Computed values

| Formula | Space group | Case | Functional | Result |
|---|---|---|---|---|
| ReIn | P6/mmm | - | PBEsol+SOC | density of states N(E) averaged over approximately EF ± 0.2 eV 0.426 states/eV per atom |
| YbNi₄Cd | F4̄3m | - | OFR2 | density of states N(E) averaged over approximately EF ± 0.2 eV 1.155 states/eV per atom |
| CoPtSi4 | P4/mmm | at 6 GPa | DFT (PBEsol) | density of states N(E) averaged over approximately EF ± 0.2 eV 0.203 states/eV per atom; unscreened plasma energy averaged over polarisation directions 5.140 eV; Drude ħω_p (ab-plane component) 5.337 eV; unscreened plasma frequency along c 4.720 eV; directionally averaged resistivity–mean free path product 15.86 10⁻¹⁶ Ω m²; (ρλ)_ab 15.16 10⁻¹⁶ Ω m² |
| IrIn2 | C2/m | +4.5% biaxial strain in the (001) plane | r2SCAN+SOC | density of states N(E) averaged over approximately EF ± 0.2 eV 0.471 states/eV per atom |
| CaRhGeSi₂ | I4mm | in the SrRhGeSi₂ lattice | DFT (PBEsol) | density of states N(E) averaged over approximately EF ± 0.2 eV 0.376 states/eV per atom; unscreened plasma energy averaged over polarisation directions 4.195 eV; Drude ħω_p (ab-plane component) 4.052 eV; unscreened plasma frequency along c 4.468 eV; directionally averaged resistivity–mean free path product 16.83 10⁻¹⁶ Ω m²; (ρλ)_ab 17.90 10⁻¹⁶ Ω m² |
| LaPdGe | P63/mmc | - | HSE03+SOC | density of states N(E) averaged over approximately EF ± 0.2 eV 0.856 states/eV per atom |
| Mn4BC | I422 | - | DFT-LDA | density of states N(E) averaged over approximately EF ± 0.2 eV 1.042 states/eV per atom |
| BaZn₂GeSi | I4mm | - | DFT (r2SCAN) | density of states N(E) averaged over approximately EF ± 0.2 eV 0.175 states/eV per atom |
| ZrPtGa | P6₃/mmc | +1.5% uniaxial deformation along [112̄0] | DFT (PBEsol) | density of states N(E) averaged over approximately EF ± 0.2 eV 0.518 states/eV per atom; uniaxial stress (tension positive) 3.158 GPa |
| TiRhCuGa | F4̄3m | (111)-plane biaxial strain: +2.4%, cell clamped out of plane | r2SCAN+rVV10 | density of states N(E) averaged over approximately EF ± 0.2 eV 0.768 states/eV per atom; Fermi velocity averaged over the Fermi surface 3.011 10⁵ m/s; energy relative to the unstrained structure 19.43 meV per atom; direction-averaged in-plane stress σip (positive for tension) 8.948 GPa |
| Ag₂SnSb | Fm3̄m | - | DFT (PBEsol) | density of states N(E) averaged over approximately EF ± 0.2 eV 0.329 states/eV per atom; Fermi velocity averaged over the Fermi surface 11.65 10⁵ m/s |
| Ba4AgAs | P2/m | - | rVV10 | density of states N(E) averaged over approximately EF ± 0.2 eV 1.045 states/eV per atom |